Calculated properties

WNi9Sn2 (P4/mmm, #123), Cd_Sn, 1 out of 8
functional: DFT (r2SCAN)
D(E) averaged from about 0.4 eV below to about 0.4 eV above E_F: 0.719 states/eV per atom

AgCu2(0001) slab (P3_112, #151), 13.0 Å thick
functional: hybrid DFT (HSE06)
remark: doubtful: it includes the strain energy of another functional's geometry
surface energy σ: 1.01 J/m2

TaFeB (P-62m, #189)
functional: PBEsol+DMFT
maximum long-time d-shell magnetic moment in the paramagnetic phase: 0.367 Bohr magnetons
maximum instantaneous local moment of a d shell: 1.738 Bohr magnetons
quasiparticle mass renormalization: 1.424

Ru3Co6Cu5 (P3m1, #156), Ag_Ru (site 2 of 3), 16.7% Ag doping
functional: DFT (r2SCAN)
D(E) averaged from about 0.4 eV below to about 0.4 eV above E_F: 0.764 states/eV per atom
spin polarization around the Fermi energy: -24.37 %
highest spin moment of any atom: 1.932 Bohr magnetons